compound  symmetry  case  theory  result
Mo₄WNb  Cmmm  -  PBEsol  N(E) within ~0.2 eV of EF 0.502 states/eV per atom; G_VRH 121.3 GPa; isotropic Young's modulus in the Voigt–Reuss–Hill (VRH) scheme 316.8 GPa; Voigt-Reuss-Hill Poisson ratio ν_VRH 0.306; isotropic aggregate VP 6.100 km s⁻¹; transverse elastic wave velocity in the polycrystal 3.227 km s⁻¹
Nb  Im-3m  -0.75% uniaxial strain along [001]  HSE06  N(E) within ~0.2 eV of EF 1.241 states/eV per atom; average band velocity magnitude at EF 6.752 10⁵ m/s